one monolayer of Pb2SSe in the SnS structure type, oriented with Pb,S above and Pb,Se below, after relaxation of an initially polar structure / HSE06 on r²SCAN+rVV10 geometries (remark: not checked against measurements) / valence band maximum relative to the vacuum above (at 0.84 of the way from Γ to X) -4.640 eV / conduction band minimum relative to the vacuum above (at 0.84 of the way from Γ to X) -2.598 eV
amorphous In-Ga-Zn oxide (In:Ga:Zn = 1:3:2), Ga atom (bonded to 4 O; 2.96 Å from the defect) at an O vacancy with one H 3.6 Å away (charge -1; as H on metal; the missing O was bonded to 1 Ga and 3 Zn; the metals nearest to the vacant site are Zn at 1.2 Å, Ga at 1.6 Å, Zn at 2.4 Å, Ga at 3.0 Å and Ga at 3.5 Å) / r2SCAN (remark: not checked against measurements; a learned potential made the glass; metals trap two of the electrons, and in HSE06 such forms are almost never as stable as charge +1; without the cell's charged background, about 0.2 eV higher per unit of positive charge; with the core hole its sign may differ) / initial-state Ga 1s binding-energy shift (relative to its element's mean in the defect-free film) -0.23 eV / initial-state Ga 1s binding-energy shift (relative to the same atom without the defect) -0.35 eV
amorphous oxide with a metal composition of In:Ga:Zn = 1:3:6, O atom (neighbours Ga at 1.83 Å (which has 4 O), Zn at 1.93 Å (4 O), Zn at 1.93 Å (4 O)), defect-free, melt-quenched sample 7 / r2SCAN (remark: not checked against measurements; a learned potential made the glass) / initial-state O 1s binding-energy shift (relative to its element's mean in the defect-free film) -0.10 eV
Rh_i in amorphous Ta3N5, charge state +3, averaged over the lowest-energy site in each cell / r2SCAN (remark: this method missed its lab check; a learned potential made the glass) / distance from Rh to its nearest atom 1.96 Å
MoN (molybdenum mononitride) (Pnma, no. 62), P interstitial migration, host N pushed off its site and replaced by P in the relaxed initial state / RPBE on rescaled r²SCAN geometries (remark: not checked against measurements; the small cell strains the interstitial, raising its energy; the small cell strains the saddle, raising its energy; a lower path may have been missed; reaching this path from the most stable site may cost more) / migration barrier for diffusion in three dimensions (without zero-point energy) 3.79 eV / migration barrier for diffusion in three dimensions (with zero-point energy from r2SCAN) 3.78 eV
beta-Si3N4 (0001) (clean surface), N atom (bonded to 2 C and Ta, and to Si of the surface; N-C 1.49 to 1.50 Å, N-Ta 2.38 Å, N-surface Si 1.85 Å) of intact adsorbed Ta(NMe2)5, coverage 0.67 × 10¹⁴ cm⁻² / r²SCAN ΔSCF on r²SCAN+rVV10 geometries (remark: its lab check passed, but had no case like this; the surface is metastable, as it has a lower form; at best metastable, as a reacted form is lower) / core-level N 1s binding energy (from the vacuum level of the adsorbate-free surface, calibrated to one measured line) 404.89 eV / core-level N 1s binding-energy shift (relative to the substrate's own line) 2.26 eV / initial-state part of the N 1s shift (relative to the substrate's own line) 2.31 eV / final-state (screening) part of the N 1s shift (relative to the substrate's own line) -0.05 eV
Ti2CN (I41/amd, no. 141), Pd-for-C substitution, atomically ordered alloy / PBEsol on r²SCAN geometries (remark: not checked against measurements) / solution energy (against bulk Pd and diamond) 4.61 eV
α-aluminum(III) oxide, H-for-O substitution, q = -2, spin 1/2, relaxed to a structure like H_i + adjacent vacancy, phonon-electron scattering omitted, mean over directions / r²SCAN + T-matrix and Boltzmann transport (remark: this method missed its lab check on dopants that give free carriers; the defect's scattering is probably a little low; leaves out scattering by the defect's spin or reorientation) / threshold defect concentration (lowering the lattice thermal conductivity at 300 K by 10%) 1.5e+19 cm⁻³ / threshold defect concentration (lowering the lattice thermal conductivity at 300 K by 50%) 2.2e+20 cm⁻³
initially bare monoclinic HfO2(-111), after adding 10.7 HF per nm², one impact of a neutral 25 eV Ar atom, θi = 0°, aimed at a spot 0.1 Å from the highest-lying Hf atom, trajectory line 1.08 Å from F lying 1.5 Å above the top and 1.79 Å from F lying 0.9 Å above the top, T = 0 K, depth counted down from the host's highest atom, negative above it / r²SCAN molecular dynamics (remark: one trajectory, not a mean) / depth of the projectile (at 44 fs) -1.83 Å / depth of the projectile (at 57.5 fs) -2.37 Å / depth of the projectile (at 71 fs) -2.92 Å / depth of the projectile (at 83.6 fs) -3.43 Å
5-atom Bi cluster on the bare, p(2×2)-reconstructed Si(100) surface with buckled dimers, lowest-energy geometry found, no chemical reaction with the support / PBEsol (remark: the same calculation in r2SCAN+rVV10 missed its lab check) / binding energy per atom against isolated adatoms (positive if bound) 0.56 eV / energy to detach one atom as an isolated adatom 0.25 eV / binding energy per atom against free atoms (positive if bound) 3.44 eV / energy to split into adsorbed clusters of 3 and 2 atoms -0.71 eV
rutile titanium(IV) oxide, Ru-for-Ti substitution, spin-polarized, total moment 2 μB at charge state 0 and 1 μB at charge state -1 / DD-r²SCAN (remark: depends on the cell's size; from an extrapolated curve; such barriers missed their lab check, and real ones can be far lower) / classical capture barrier from the configuration-coordinate curves (electron capture at charge 0) 0.12 eV
Ru(dmpd)2 adsorbed on Ru(0001) precovered with 1.3 dmpd per nm², 1.59 nm² cell, dmpd: 2,4-dimethylpentadienyl / rev-vdW-DF2 / net Bader charge on the adsorbate -0.30 e / work function change on adsorption -0.25 eV / highest harmonic wavenumber of the adsorbate 3109 cm-1
sulfur interfacial diffusion at the coincidence-lattice interface of Ru(0001) against N-terminated TiN(111), 16:13 coincidence cell, rotation angle 13.9°, TiN strained by 0.3% and 0.3% / RPBE (remark: the same calculation in r2SCAN missed its lab check; an idealized interface) / energy of the substitutional S above the most stable state of S there 0.00 eV / energy of the pair of substitutional S and a vacancy on Ru sites above the most stable state of S there 0.47 eV
HfZrO4 (Pc), La on Hf's site next to Ta on Hf's site, polar orthorhombic phase, Hf and Zr in alternate (001) planes, charge -1, spin 1/2, about C1 symmetry, nucleus: Ta with 7 O at 1.97 to 2.32 Å, part of the defect and with the most spin / HSE06 (remark: transition-metal guests' couplings missed their lab check; much of the isotropic part may be the PAW potential's error; the PAW potential made test molecules' isotropic parts too large; the orbital term is left out, and may be large; the isotropic part lacks core polarization; in a test radical the isotropic part was over 25% off the all-electron value) / isotropic ¹⁸¹Ta hyperfine coupling a -436 MHz
amorphous In-Ga-Zn oxide (In:Ga:Zn = 2:3:1), Ga atom (bonded to 4 O at 1.84 to 1.93 Å), defect-free, quenched sample 6 / r²SCAN with semicore states (remark: such values missed their lab check; a learned potential made the glass) / quadrupole coupling C_Q of ⁷¹Ga 27.8 MHz
MgZnO2 (Pmc21, no. 26), Pd-for-Zn substitution, atomically ordered alloy / DD-RSH-CAM / emission width at 300 K (electron capture at charge +1) 0.69 eV
4H-carborundum, N–Ti complex (N(C)–Ti(Si)), lowest formation energy configuration for each q / HSE06 (remark: not checked against measurements) / lowest principal value of the elastic dipole (positive if it expands the crystal) (charge 0) -0.4 eV / middle principal value of the elastic dipole (positive if it expands the crystal) (charge 0) 7.6 eV / highest principal value of the elastic dipole (positive if it expands the crystal) (charge 0) 10.7 eV
HfF4(100), reaction Hf(DME)* + 4 F* → Hf vacancy + HfF4(DME)(g) (DME = 1,2-dimethoxyethane) at a top Hf atom (originally bonded to 6 F), surface unit cell of 1.52 nm² / ωB97M-V//r²SCAN+rVV10 (remark: not checked against measurements) / desorption energy of the etch product 4.37 eV
two parallel MoSi2N4 layers sliding from AbBcBbA BcCaCcB to AbBcBbA CaAbAaC registry, under +2% biaxial strain, stacking listed bottom to top, anions in uppercase / optB86b-vdW (remark: the same calculation in r2SCAN+rVV10 missed its lab check) / width of a shear domain wall (Frenkel-Kontorova model) 6.69 nm
rutile tin(IV) oxide, missing Sn atom, total spin moment of 0 μB in the 0 charge state and 1 μB in the -1 charge state, with a metastable structure in the 0 charge state / HSE06 (remark: the same atoms are lower as another defect) / transition level above valence band (0/-1) 1.42 eV / transition level below conduction band (0/-1) 1.44 eV
InGaZnO4 (indium gallium zinc oxide) (P2/m, no. 10), Mg–vacancy complex (Mg(Zn)–v(In)), ordered cation arrangement, at the In site with 6 O nearest neighbours, mean distance 2.19 Å, net magnetization 1 μB in charge state -2 and 0 μB in charge state -3 / HSE06 (remark: the same atoms are lower as another defect; the pair isn't bound at some charges; the carrier changes its orbital on the way; such barriers missed their lab check, and real ones can be far lower) / classical capture barrier from the configuration-coordinate curves (electron capture at charge -2) 0.01 eV / Marcus capture barrier (electron capture at charge -2) 0.03 eV / Marcus capture barrier (hole capture at charge -3) 0.04 eV
InGaZnO4:W (R3m) at a doping concentration of 4.9×10²⁰ cm⁻³ (4% of In replaced), Ga and Zn separated into different layers, periodic neutral dopants, undoped r2SCAN lattice parameters, site sym. 3m, w/o SOC / r2SCAN (remark: not checked against measurements; dopant states pin the Fermi level, so the carrier count is an estimate) / mean energy of the second-lowest majority-spin W d level in the conduction band (above the valence band edge) 2.42 eV / bottom of the second-lowest majority-spin W d level in the conduction band (above the valence band edge) 2.41 eV / top of the second-lowest majority-spin W d level in the conduction band (above the valence band edge) 2.42 eV / filling of the second-lowest majority-spin W d level in the conduction band 62 % / share on W of the second-lowest majority-spin W d level in the conduction band 73 %
Ca_i in amorphous Al3O3N, +2 charge state, Fermi level at the middle of the gap, averaged over supercells using the most stable site in each / PBEsol on r²SCAN geometries (remark: not checked against measurements; a learned potential made the glass; the glass settled further in some cells) / solution energy (against bulk Ca) -2.04 eV / solution energy (against a free Ca atom) -4.14 eV
vanadium adatom on rhodium (100) / transition-state theory on PBEsol with r²SCAN+rVV10's prefactor (remark: the same calculation in r2SCAN+rVV10 missed its lab check on barriers; the prefactor is assumed, and may be tenfold off) / rate per path of exchange with a surface atom (25 °C) 0.00015 s⁻¹ / rate per path of exchange with a surface atom (100 °C) 0.31 s⁻¹ / rate per path of exchange with a surface atom (250 °C) 1900 s⁻¹ / rate per path of exchange with a surface atom (400 °C) 230000 s⁻¹
SiO2 on the polar faces of GaN, O atom (bonded to 2 Si at 1.62 to 1.64 Å with an angle of 128°; 4.0 Å from the defect's centre; 1.4 Å into the amorphous SiO2 from the interface at the N face (000-1) of GaN) at an O vacancy (charge +2; 1.3 Å into the amorphous SiO2 from the interface at the N face (000-1) of GaN) in a stack / r²SCAN ΔSCF on HSE06 geometries (remark: atoms' shifts narrowly missed their lab check; one small model of the interface; includes a wider rearrangement of the stack) / core-level O 1s binding-energy shift (relative to the same atom without the defect) 1.25 eV
monoclinic zirconium(IV) oxide (P21/c, no. 14), Au-for-Zr substitution, charge +2, spin 1/2, about C1 symmetry, nucleus: O with 1 Au at 2.07 Å and 3 Zr at 2.25 to 2.61 Å, 2.56 Å from the atom with the most spin / DD-PBE0 on HSE06 geometries / isotropic ¹⁷O hyperfine coupling a -10.8 MHz / axial ¹⁷O hyperfine coupling b (A∥ = a + 2b) -10.2 MHz / quadrupole coupling eQVzz/h of ¹⁷O -8.14 MHz / net spin on the atom (in its Voronoi cell) 0.061 electrons
[WO3(C6H5O)(OH)]2- (solvent: water), trigonal bipyramidal, singlet, ligand bound by 1 phenolic O; ligand, in any protonation state: phenolate / ωB97M-V/SMD//B3LYP-D4 with 12 explicit outer waters / total intrinsic atomic orbital charge on the outer waters -0.50 e
zinc-blende GaAs (F-43m), Te on As's site next to a vacancy of Ga, charge -1, spin 1/2, about Cs symmetry, nucleus: Ga with 4 As at 2.45 to 2.48 Å, 2.45 Å from the atom with the most spin, mean of 2 alike / r²SCAN on HSE06 geometries (remark: sensitive to the k-mesh; the isotropic part lacks core polarization; in a test radical the isotropic part was over 25% off the all-electron value) / isotropic ⁶⁹Ga hyperfine coupling a -26.6 MHz / axial ⁶⁹Ga hyperfine coupling b (A∥ = a + 2b) 5.33 MHz
gaseous TiCp(OH)2, name: (cyclopentadienyl)dihydroxotitanium / CCSD(T)//ωB97X-D3(BJ) (remark: not checked against measurements) / vertical ionization energy 6.81 eV / adiabatic ionization energy 6.67 eV
the reaction Ni(CH2CHCH2)(Cp)* → Ni(cyclo[CCHCHCHCH])(CH2CHCH2)* + H* on Ni/Si-terminated NiSi(010) (axes b < a < c) / harmonic transition-state theory on r²SCAN+rVV10//rev-vdW-DF2 (remark: the same calculation in rev-vdW-DF2 missed its lab check on barriers; the barrier may be far too high, as the path may not begin at the reactant's lowest pose) / log10 of the forward rate constant in s⁻¹ (200 °C) 0.5 / log10 of the forward rate constant in s⁻¹ (300 °C) 2.8 / log10 of the forward rate constant in s⁻¹ (400 °C) 4.4 / log10 of the reaction probability per collision from the gas (300 °C) 0.0
H interstitial near the Si(001) interface with SiO2, 0.5 Å into Si from interface 1, 1 O bond(s) at q = +1, 1 Si bond(s) at q = -1 / r2SCAN (remark: one site in one model; its depth differs with its charge; the same calculation in HSE06 missed its lab check) / transition level above valence band of Si (+1/0) 0.35 eV / transition level above valence band of Si (0/-1) 0.66 eV
the reaction iPr-amd* → CH3CH(CH3)NC(CH2)NCH(CH3)CH3* + H* on Al/Cu-terminated η2-CuAl(001) (axes b < c < a), iPr-amd: N,N'-diisopropylacetamidinate / harmonic transition-state theory on rev-vdW-DF2 (remark: this method missed its lab check on barriers) / log10 of the forward rate constant in s⁻¹ (200 °C) -0.1 / log10 of the forward rate constant in s⁻¹ (300 °C) 2.2 / log10 of the forward rate constant in s⁻¹ (400 °C) 3.8 / log10 of the backward rate constant in s⁻¹ (300 °C, per site at unit coverages) 5.1